formula  space group  case  method  remark  result  experiment
Mg3Cu2  P-3m1  at the lattice parameters of Mg3Zn2  r²SCAN  -  c-axis resistivity–mean free path product 8.281 10⁻¹⁶ Ω m²  -
ordered Sr0.8Ba0.2Te  I4/mmm  -  r²SCAN  -  formation energy -2.05 eV atom⁻¹  -
InMnGaF6  P312  -  PBEsol  -  Debye temperature from elastic constants 224.4 K  -
Zr2ReRh  P4/mmm  at the lattice parameters of Zr2FeRh  AM05  -  calculated VBM–CBM gap 0.00 eV  -
CdZn4S2Te3  R3m  -0.8% (10-10) biaxial strain  r²SCAN  without LO-TO splitting  maximum zone-center phonon frequency (no LO-TO splitting) 326 cm^-1  -
SnPb3STe3  Pmm2  -  N12  doubtful: the gap is so narrow that the bands may be inverted  electron effective mass m* 0.65 m_e  -
Rb2CaMgSb2  P-4m2  -  r²SCAN  -  calculated VBM–CBM gap 1.65 eV  -
ZnTlInSnP4  I-4  -  MACE-MPA-0 (machine-learned potential)  -  polycrystalline transverse sound velocity 2.218 km s⁻¹; Debye temperature from elastic constants 252.4 K  -
FeNi2Te4  C2/m  -  r²SCAN  -  density of states N(E) averaged over approximately EF ± 0.2 eV 0.704 states/eV per atom  -
Si2C3  I-4m2  -  MEAM (force field)  -  volume 9.1 Å³/atom  -
ZrNi2Si2  I4/mmm  +1.5% uniaxial strain along [001]  PBEsol  -  c-axis resistivity–mean free path product 7.286 10⁻¹⁶ Ω m²; strain energy per atom 1.715 meV/atom; stress along the uniaxial loading direction (positive for tension) 2.650 GPa  -
Y2SiMoO8  I-4  +2.4% biaxial strain in the (001) plane  r²SCAN+D3(BJ)-ATM  -  minimum optical phonon frequency ω_min at the Γ point (imaginary modes negative) 110.2 cm^-1; one-third of the trace of the high-frequency dielectric tensor 4.302; static refractive index n(0) averaged over directions 2.074; birefringence Δn (ne − no) -0.091  -
trigonal AgC2N3  P3121  -  PBEsol  -  calculated minimum direct band gap 3.096 eV  -
scheelite LuNbO4  -  -  LDA  -  electron effective mass m* 2.02 m_e  -
TiSn3Te3S5  Pm  -  rVV10  -  formation energy -0.51 eV atom⁻¹  -
Mg2GeO4  Imma  +2% uniaxial deformation along [001]  HSE06  -  a-axis length 5.790 Å; lattice parameter b 11.70 Å; cell parameter along the c axis 8.558 Å; crystal density 4.245 g cm⁻³; mean nearest-neighbour (NN) spacing 1.862 Å; distance from magnesium to the closest atom in its first coordination shell 2.034 Å  unstrained Mg2GeO4 (olivine, Pnma): density = 4.018 g/cm³ (298 K)